Task: estimate the RPBE-D3(0) on r2SCAN+rVV10 geometries result for one Xe atom on free-standing monolayer h-BN with a 13-atom hole (the three rings about one B) whose 9 rim atoms each carry one H (remark: r2SCAN+rVV10 missed its lab check on the few such cases measured; partly strain, at r2SCAN+rVV10's lattice constant).
Answer: permeation barrier height E(TS) − E(physisorbed) 0.058 eV